Task: estimate the r2SCAN+rVV10 result for NdSBr in P21/c (at 600 K).
Answer: frequency ω at which the normalized cumulative κ_L reaches 50% 41 1/cm and frequency ω at which the normalized cumulative κ_L reaches 90% 244 1/cm

Task: estimate the r2SCAN result for PdP2O6 in Pmna (at 600 K).
Answer: frequency ω at which the normalized cumulative κ_L reaches 50% 73 1/cm and frequency ω at which the normalized cumulative κ_L reaches 90% 226 1/cm

Q: What does r2SCAN+U give for BaCo(PO4)2 in R-3 (at 300 K)?
A: The frequency ω at which the normalized cumulative κ_L reaches 50% is 70 1/cm and the frequency ω at which the normalized cumulative κ_L reaches 90% is 318 1/cm.

Q: What does r2SCAN+rVV10 give for Ba2VSe4 in P21/m (at 300 K)?
A: The frequency ω at which the normalized cumulative κ_L reaches 50% is 34 1/cm and the frequency ω at which the normalized cumulative κ_L reaches 90% is 140 1/cm.

Task: estimate the r2SCAN result for Cu2CdSnSe3S in Cm (at 300 K).
Answer: frequency ω at which the normalized cumulative κ_L reaches 50% 25 1/cm and frequency ω at which the normalized cumulative κ_L reaches 90% 56 1/cm

Q: What does r2SCAN+rVV10 give for PtS2 in P63mc (at 600 K)?
A: The frequency ω at which the normalized cumulative κ_L reaches 50% is 82 1/cm and the frequency ω at which the normalized cumulative κ_L reaches 90% is 128 1/cm.

Task: estimate the r2SCAN+rVV10 result for BaSrMgS3 in Pnma (at 300 K).
Answer: frequency ω at which the normalized cumulative κ_L reaches 50% 41 1/cm and frequency ω at which the normalized cumulative κ_L reaches 90% 148 1/cm

Task: estimate the r2SCAN result for GaRhS3 in Pnma (at 600 K).
Answer: frequency ω at which the normalized cumulative κ_L reaches 50% 61 1/cm and frequency ω at which the normalized cumulative κ_L reaches 90% 130 1/cm

Q: What does r2SCAN+rVV10 give for β-MgCl2 (at 600 K)?
A: The frequency ω at which the normalized cumulative κ_L reaches 50% is 85 1/cm and the frequency ω at which the normalized cumulative κ_L reaches 90% is 176 1/cm.

Task: estimate the r2SCAN result for delafossite LaCuO2 (at 300 K).
Answer: frequency ω at which the normalized cumulative κ_L reaches 50% 37 1/cm and frequency ω at which the normalized cumulative κ_L reaches 90% 95 1/cm

Task: estimate the r2SCAN+rVV10 result for HgIn4P4S in R3m (at 600 K).
Answer: frequency ω at which the normalized cumulative κ_L reaches 50% 69 1/cm and frequency ω at which the normalized cumulative κ_L reaches 90% 132 1/cm

Q: What does r2SCAN give for Mg2ZnO3 in Cc (at 300 K)?
A: The frequency ω at which the normalized cumulative κ_L reaches 50% is 79 1/cm and the frequency ω at which the normalized cumulative κ_L reaches 90% is 222 1/cm.

Task: estimate the r2SCAN result for ZnGa2Se3S in P1 (at 300 K).
Answer: frequency ω at which the normalized cumulative κ_L reaches 50% 42 1/cm and frequency ω at which the normalized cumulative κ_L reaches 90% 72 1/cm

Task: estimate the r2SCAN+rVV10 result for alpha-V2O5 (at 300 K).
Answer: frequency ω at which the normalized cumulative κ_L reaches 50% 91 1/cm and frequency ω at which the normalized cumulative κ_L reaches 90% 361 1/cm

Task: estimate the r2SCAN result for Ce3CuSiS7 in P63 (at 300 K).
Answer: frequency ω at which the normalized cumulative κ_L reaches 50% 37 1/cm and frequency ω at which the normalized cumulative κ_L reaches 90% 95 1/cm

Task: estimate the r2SCAN+rVV10 result for Rb2NaPaTe4 in P2/m (at 300 K).
Answer: frequency ω at which the normalized cumulative κ_L reaches 50% 33 1/cm and frequency ω at which the normalized cumulative κ_L reaches 90% 75 1/cm

Task: estimate the r2SCAN+rVV10 result for BSeF in P3m1 (at 300 K).
Answer: frequency ω at which the normalized cumulative κ_L reaches 50% 61 1/cm and frequency ω at which the normalized cumulative κ_L reaches 90% 138 1/cm

Q: What does r2SCAN+U give for perovskite YCrO3 (at 300 K)?
A: The frequency ω at which the normalized cumulative κ_L reaches 50% is 79 1/cm and the frequency ω at which the normalized cumulative κ_L reaches 90% is 240 1/cm.

Task: estimate the r2SCAN+U+rVV10 result for FeSn2(BO3)2 in C2/m (at 300 K).
Answer: frequency ω at which the normalized cumulative κ_L reaches 50% 46 1/cm and frequency ω at which the normalized cumulative κ_L reaches 90% 182 1/cm

Q: What does r2SCAN+rVV10 give for Mg4MnSe5 in I-4 (at 300 K)?
A: The frequency ω at which the normalized cumulative κ_L reaches 50% is 41 1/cm and the frequency ω at which the normalized cumulative κ_L reaches 90% is 93 1/cm.

Task: estimate the r2SCAN result for ordered Mg0.75Zn0.25O in R-3m (at 300 K).
Answer: frequency ω at which the normalized cumulative κ_L reaches 50% 143 1/cm and frequency ω at which the normalized cumulative κ_L reaches 90% 390 1/cm

Q: What does r2SCAN give for oP10-CrB4 (at 300 K)?
A: The frequency ω at which the normalized cumulative κ_L reaches 50% is 186 1/cm and the frequency ω at which the normalized cumulative κ_L reaches 90% is 346 1/cm.

Q: What does r2SCAN give for RbY3F10 in Fm-3m (at 600 K)?
A: The frequency ω at which the normalized cumulative κ_L reaches 50% is 55 1/cm and the frequency ω at which the normalized cumulative κ_L reaches 90% is 190 1/cm.

Task: estimate the r2SCAN result for tetragonal Nd2MoO6 in I41/acd (at 600 K).
Answer: frequency ω at which the normalized cumulative κ_L reaches 50% 88 1/cm and frequency ω at which the normalized cumulative κ_L reaches 90% 504 1/cm